PBEsol predicts that Pt₂Co₃ (P-3m1) has a ΔEf of 0.40 eV per atom.
MACE-MPA-0 (machine-learned potential) gives NbS₂ (Pa-3) (remark: doubtful: it includes the strain energy of another functional's geometry) a ΔEf of -0.59 eV per atom. In the lab, NbS2 (phase not stated) shows a formation enthalpy of -356 kJ/mol (298.15 K).
HSE06 predicts that Y₂Zr₂S₇ (C2/m) has a ΔEf of -1.86 eV per atom.
PET-MAD-S 1.6+D3(BJ) (machine-learned potential) predicts that Na₂AgF₃ (P-3m1) has a ΔEf of -2.39 eV per atom.